Simulation summary

* TiW4Si3 (I4/mcm): r2SCAN net magnetization 0.00 μB per atom
* cubic B3N2 (I-43d): HSE06 net magnetization 0.00 μB per atom
* orthorhombic IrGeP (Pmn21): r2SCAN net magnetization 0.00 μB per atom
* tetragonal LaCdPO (P4/nmm): r2SCAN net magnetization 0.00 μB per atom
* orthorhombic BaLa4O6 (Cmcm): r2SCAN net magnetization 0.00 μB per atom
* orthorhombic Cd2ZnO3 (Imm2): r2SCAN net magnetization 0.00 μB per atom
* orthorhombic IrPO4 (Imma): r2SCAN net magnetization 0.00 μB per atom
* hexagonal V4BP3 (P63/mmc): r2SCAN net magnetization 0.00 μB per atom
* hexagonal LiPdGa (P-62m): r2SCAN net magnetization 0.00 μB per atom
* MgTi2Ge2O9 (C2/c): r2SCAN net magnetization 0.00 μB per atom
* orthorhombic BaRh2SnO6 (Cmcm): HSE06 net magnetization 0.00 μB per atom
* cubic ZrAuIn (F-43m): r2SCAN net magnetization 0.00 μB per atom
* Be13SnTe14 (P3m1): r²SCAN+rVV10 net magnetization 0.00 μB per atom
* orthorhombic CuGaGe2Te6 (C222): HSE06 net magnetization 0.00 μB per atom
* orthorhombic AuGaS2 (Fdd2): r²SCANh net magnetization 0.00 μB per atom
* tetragonal Cu2CdO4 (I41/a): r²SCAN+U net magnetization 0.00 μB per atom
* monoclinic NbTe3I (C2/c): r²SCAN+rVV10 net magnetization 0.00 μB per atom
* ScW2C3 (R-3m): r2SCAN net magnetization 0.00 μB per atom
* FeSbO2F2 (C2/c): r²SCAN+U net magnetization 0.00 μB per atom
* monoclinic Sr7Pb2Be6Ti8O31 (P2): r2SCAN net magnetization 0.00 μB per atom
* tetragonal ScGeTe (P4/nmm): r²SCAN+rVV10 net magnetization 0.00 μB per atom
* orthorhombic KNaGa2BiSb7 (Pmn21): r²SCAN+rVV10 net magnetization 0.00 μB per atom
* hexagonal ordered K0.5Na1.5C9F (P6/mmm): r2SCAN net magnetization 0.00 μB per atom
* AgHgZn (I4mm): r²SCAN+rVV10 net magnetization 0.00 μB per atom
* tetragonal Mo2Tc (I4/mmm): r2SCAN net magnetization 0.00 μB per atom
* hexagonal LiAuGa (P63/mmc): PBEsol net magnetization 0.00 μB per atom
* tetragonal GeO2 (germanium(IV) oxide) (I41/amd): PBEsol net magnetization 0.00 μB per atom
* orthorhombic CaNiCo2O6 (Pnma): r²SCAN+rVV10 net magnetization 0.00 μB per atom
* monoclinic Hf5Zr2N2 (C2/m): r2SCAN net magnetization 0.00 μB per atom
* cubic Ce2GeN4 (Fd-3m): r2SCAN net magnetization 0.00 μB per atom
* tetragonal Cu3ZnTe4 (I-42m): r2SCAN net magnetization 0.00 μB per atom
* tetragonal HfS (hafnium monosulfide) (I41md): r2SCAN net magnetization 0.00 μB per atom